Calculated properties

reconstructed clean monoclinic HfO2(001) after O → 2 F replacement at a density of 0.9 per nm², recoil ejection of F from the surface, outermost F atom with 2 F-Hf bonds to the surface, 8.717 eV recoil along the outward surface normal, 1.06 nm² cell, 0 K, single trajectory by r²SCAN molecular dynamics (remark: the fragment may still share charge with the slab where its flight was stopped) => greatest force pulling the F back 3.38 eV/Å, rise of the F at the greatest force 0.72 Å, angle of its flight from the normal (as the F comes clear) 16 degrees, kinetic energy of its lateral motion (as the F comes clear) 0.17 eV, kinetic energy of the slab (as the F comes clear) 0.35 eV, largest displacement in the slab (as the F comes clear) 0.50 Å